First-principles data

1. Co6Hf4CdMg3 in Pm: PBEsol density of electronic states g(E) within roughly 0.4 eV on either side of the Fermi level 0.797 states/eV per atom
2. SnAuSb in P213: WC density of electronic states g(E) within roughly 0.4 eV on either side of the Fermi level 0.405 states/eV per atom
3. CoFe5MnGe in P2/m, +3% biaxial strain in (100), no Poisson relaxation: PBEsol (remark: doubtful: the average over energy may be far from the value at the Fermi level itself, and can even change the other way) density of electronic states g(E) within roughly 0.4 eV on either side of the Fermi level 0.973 states/eV per atom
4. SnC9Si2 in P-4m2, ε_[110] = +3.6%, uniaxial: AM05 density of electronic states g(E) within roughly 0.4 eV on either side of the Fermi level 0.048 states/eV per atom
5. Sn3Si3C4Ge2 in P3m1, under an applied pressure of 1 GPa: mBEEF density of electronic states g(E) within roughly 0.4 eV on either side of the Fermi level 0.123 states/eV per atom
6. Ni2FeRhO6 in R3, R3-type order, 50% pairs of dissimilar atoms: vdW-DF2 density of electronic states g(E) within roughly 0.4 eV on either side of the Fermi level 0.634 states/eV per atom, spin polarisation of the electronic states near the Fermi level 12.08 %, largest atomic spin magnetic moment 1.111 Bohr magnetons
7. Mn5Sn6 in Immm, on the lattice of Mn5Ga6: r2SCAN density of electronic states g(E) within roughly 0.4 eV on either side of the Fermi level 0.619 states/eV per atom, spin polarisation of the electronic states near the Fermi level -30.35 %, largest atomic spin magnetic moment 2.991 Bohr magnetons
8. In2Y4O in P21/m, +2% biaxial strain in (001), no Poisson relaxation: vdW-DF2 density of electronic states g(E) within roughly 0.4 eV on either side of the Fermi level 0.717 states/eV per atom
9. NbPt4S4Se6 in P3m1: MGGAC density of electronic states g(E) within roughly 0.4 eV on either side of the Fermi level 0.185 states/eV per atom
10. Zr3InN2 in P63/mmc: PBEsol density of electronic states g(E) within roughly 0.4 eV on either side of the Fermi level 0.481 states/eV per atom
11. TaZr3C2 in P-3m1: r2SCAN+rVV10 density of electronic states g(E) within roughly 0.4 eV on either side of the Fermi level 0.693 states/eV per atom
12. Nb3Si5C8 in P3m1, at 2 GPa: TASK density of electronic states g(E) within roughly 0.4 eV on either side of the Fermi level 0.302 states/eV per atom
13. Mo5Ge3 in I4/mcm: HSE06 density of electronic states g(E) within roughly 0.4 eV on either side of the Fermi level 0.496 states/eV per atom
14. Ni4Ca7Sr in P1: r2SCAN+rVV10 density of electronic states g(E) within roughly 0.4 eV on either side of the Fermi level 0.786 states/eV per atom
15. Sc2Cu2S5 in P42/m: HSE06 density of electronic states g(E) within roughly 0.4 eV on either side of the Fermi level 0.233 states/eV per atom
16. NpSn3 in P4/mmm, +1.5% biaxial strain in the (100) plane, other dimensions held: LDA density of electronic states g(E) within roughly 0.4 eV on either side of the Fermi level 1.859 states/eV per atom, largest atomic spin magnetic moment 3.657 Bohr magnetons [experiment: unstrained NpSn3 (AuCu3 type, Pm-3m): ordered moment = 0.3 μB (for Np, Mössbauer resonance)]
17. W2TiTa in P4/mmm: optB86b-vdW density of electronic states g(E) within roughly 0.4 eV on either side of the Fermi level 1.179 states/eV per atom
18. AlCu5Ni6 in Immm: EV93 density of electronic states g(E) within roughly 0.4 eV on either side of the Fermi level 1.107 states/eV per atom
19. Pt4CoNiCu8 in P2/m: LDA density of electronic states g(E) within roughly 0.4 eV on either side of the Fermi level 0.628 states/eV per atom, spin polarisation of the electronic states near the Fermi level -34.58 %, largest atomic spin magnetic moment 1.527 Bohr magnetons
20. Sn6Ge7Pb3 in Pm: HSE06 density of electronic states g(E) within roughly 0.4 eV on either side of the Fermi level 0.117 states/eV per atom
21. Al5Ag6Ti in Cmmm, +1% (001) biaxial strain: PBEsol density of electronic states g(E) within roughly 0.4 eV on either side of the Fermi level 0.442 states/eV per atom, strain energy 0.158 meV/atom, average in-plane stress (tensile positive) 0.099 GPa
22. BiS in P-3m1, +1.2% shear strain between [1-100] and [0001]: LDA (remark: doubtful) density of electronic states g(E) within roughly 0.4 eV on either side of the Fermi level 0.154 states/eV per atom
23. Cu2MgGeTe4 in Pmm2: PBEsol density of electronic states g(E) within roughly 0.4 eV on either side of the Fermi level 0.232 states/eV per atom, relative energy vs. I-42m ordering 20.64 meV/atom
24. Ag2NiPd9 in P4/mmm: WC density of electronic states g(E) within roughly 0.4 eV on either side of the Fermi level 1.262 states/eV per atom, spin polarisation of the electronic states near the Fermi level -20.30 %
25. WNbC2 in Pmm2, ε_[100] = +3%, uniaxial: BEEF-vdW density of electronic states g(E) within roughly 0.4 eV on either side of the Fermi level 0.547 states/eV per atom
26. Sn2GeTeSe3 in P1: BEEF-vdW density of electronic states g(E) within roughly 0.4 eV on either side of the Fermi level 0.368 states/eV per atom
27. Ta2TiHfSi8 in P2: r2SCAN density of electronic states g(E) within roughly 0.4 eV on either side of the Fermi level 0.252 states/eV per atom
28. In6PSb5 in Pmmm: r2SCAN density of electronic states g(E) within roughly 0.4 eV on either side of the Fermi level 0.495 states/eV per atom
29. Sc4BiSe3 in Fmmm: r2SCAN+SOC density of electronic states g(E) within roughly 0.4 eV on either side of the Fermi level 0.583 states/eV per atom
30. Ru4O5 in Cmcm: PBEsol density of electronic states g(E) within roughly 0.4 eV on either side of the Fermi level 0.790 states/eV per atom
31. Ni4MnGe6 in I-42m: vdW-DF-cx density of electronic states g(E) within roughly 0.4 eV on either side of the Fermi level 0.498 states/eV per atom, spin polarisation of the electronic states near the Fermi level -14.24 %, largest atomic spin magnetic moment 3.719 Bohr magnetons
32. Sn3Te in I-4: LDA density of electronic states g(E) within roughly 0.4 eV on either side of the Fermi level 0.544 states/eV per atom